Computed values

formula	system	method	Ge–O bond length to the surface before the recoil [angstrom]	O–Ge bond length to the surface before the recoil [angstrom]	r(Ge–O) within the group, before the kick [angstrom]	Q_Bader(group) before recoil [e]	pre-recoil average Bader net charge of the oxygen atoms bonded to it [e]
pristine Ge(100) in the p(2×2) buckled-dimer reconstruction after an uptake of 6.3 O atoms nm⁻²	recoil ejection of GeO from the surface, kick along the outward normal to the group GeO as a whole with ligands that it shared with its neighbours, which has 1 Ge-O and 1 O-Ge bonds to the surface and whose Ge is outermost, 1.28 nm² cell at 0 K	r2SCAN	1.80	1.78	1.81	0.03	-1.19